DFT results

When RhSm2Ca5 (space group P21/m) is calculated with GGA-PBEsol, the volume is 36.0 Å³/atom.
When In2La3Ca (space group P4/mmm) is calculated with GGA-PBEsol, the net moment is 0.00 μB/atom.
We ran G0W0@r2SCAN on Be2Si (space group Fm-3m) and found that its lifetime of electrons at 2 eV by G0W0 is 8.4 fs, its inelastic mean free path of electrons at 2 eV by G0W0 is 8.5 nm, its inelastic mean free path of electrons at 5 eV by G0W0 is 3.4 nm, its lifetime of holes at 2 eV by G0W0 is 12.0 fs and its inelastic mean free path of holes at 2 eV by G0W0 is 12.2 nm.
When GaBeBO4 (space group R3) is calculated with a learned potential, at 300 K with vibrations, on a structure that the potential relaxed and DFT didn't, the volume at 300 K with vibrations by a learned potential is 8.92 Å³ per atom.
We ran GGA-PBEsol on InAc2Ge2 (space group P4/mbm) and found that its density is 8.43 g/cm³, its energy above competing phases is -28 meV/atom and its states at Fermi level is 0.53 per eV per atom.
We ran r2SCAN+rVV10 on Zn3SiP2Se2 (space group P-4m2) and found that its net moment is 0.00 μB/atom.
We ran r2SCAN+rVV10 on Sr4O3 (space group R-3m) and found that its bulk modulus is 58 GPa.
When the (11-20) surface of Zn3TeO6 (space group R-3) is calculated with r²SCAN, the surface energy is 0.84 J/m2.
When Ru2NbEr (space group Fm-3m) is calculated with r²SCAN (remark: 4f moments left out), the net moment is 0.00 μB/atom.
We ran Boltzmann transport at a constant relaxation time (r2SCAN's bands fitted to HSE06's, with spin-orbit coupling) on Ni3Co2Ti4ScLi3Ge5 (space group C2) and found that its peak power factor with electrons at 600 K for 10 fs is 18.9 μW/(cm K²), its peak power factor with electrons at 600 K for 10 fs along the best axis is 35.5 μW/(cm K²), its peak power factor with holes at 600 K for 10 fs is 52.8 μW/(cm K²), its peak power factor with holes at 600 K for 10 fs along the best axis is 57.3 μW/(cm K²), its conductivity mass with 10²¹ electrons per cm³ at 600 K is 2.01 mₑ and its Seebeck coefficient with 10²¹ electrons per cm³ at 600 K from the bands alone is -111 μV/K.
We ran r²SCAN on the (001) surface of BiNd2O (space group P4/nmm) and found that its work function is 2.29 eV.
We ran an optimally tuned hybrid with spin-orbit coupling on GeRuSe (space group Pmn21) and found that its calculated band gap is 0.76 eV.
When CaCl2-type CaBr2 (space group Pnnm) is calculated with r2SCAN+rVV10, the net moment is 0.00 μB/atom.
We ran r²SCAN on the (010) surface of CdAlSiAs3 (space group Cc) and found that its ionization energy is 5.47 eV.
When MnFeCo2 (space group Fm-3m) is calculated with r²SCAN, the bulk modulus is 203 GPa.
We ran r²SCAN on AlGa5Cu4 (space group P-3m1) and found that its root-mean-square Fermi velocity is 9.59 10⁵ m/s, its plasma frequency along a is 7.28 eV, its plasma frequency along b is 7.28 eV and its plasma frequency along c is 7.05 eV.
We ran derived from harmonic phonons (r2SCAN+U, with PBEsol+U's Born charges) on alpha-CrLi3F6 and found that its harmonic heat capacity per volume at 298 K by r2SCAN+U is 3.35 MJ/(m³·K).
We ran r2SCAN+rVV10 on Ca2(O2)F2 (space group C2/m) and found that its calculated band gap is 3.29 eV.
When Ni2Ge (space group P-62m) is calculated with r²SCAN, the bulk modulus is 181 GPa.
When MgAg2SiS4 (space group I-4) is calculated with r2SCANh, the volume is 21.6 Å³/atom.
We ran r²SCAN on CdAg4Ba (space group Cmmm) (spin-orbit: if heavy) and found that its phonon-limited resistivity at 300 K along the best direction in r2SCAN, with any correction for spin-orbit coupling is 9.35 μΩ cm, its ratio of the highest to the lowest resistivity by direction in r2SCAN, with any correction for spin-orbit coupling is 3.50, its phonon-limited resistivity at 77 K by Ziman's formula in r2SCAN, with any correction for spin-orbit coupling is 3.82 μΩ cm, its rise of the phonon-limited resistivity with temperature at 300 K in r2SCAN, with any correction for spin-orbit coupling is 0.340 % per K, its Drude lifetime of the electrons at 300 K in r2SCAN, with any correction for spin-orbit coupling is 9.1 fs and its plasma energy in r2SCAN, with any correction for spin-orbit coupling is 5.62 eV.
We ran r²SCAN on (NO)(PF6) (space group P1) and found that its electronic permittivity by r2SCAN is 2.26.
We ran r²SCAN on Ir3Os2 (space group R-3m) and found that its density is 22.48 g/cm³, its energy above competing phases is 53 meV/atom, its cohesive energy is 7.43 eV/atom and its states at Fermi level is 0.78 per eV per atom.
We ran r²SCAN on the (001) surface of Bi4Sc2In6Ga4O21 (space group Cm) and found that its surface energy is 0.52 J/m2.